At the DFT-LDA level, the (010) facet of Al2Se3 (Cc) (10.0 Å film) shows a conduction band minimum below the vacuum level of 4.4 eV.

Measurements on the (110) surface of GaP (F-43m) find an electron affinity of 3.45 eV (single crystal, (110) face, cleaved surface, approximate preliminary value, photoemission). At the r²SCAN level, the (110) facet of GaP (17.5 Å film) shows a conduction band minimum below the vacuum level of 4.2 eV.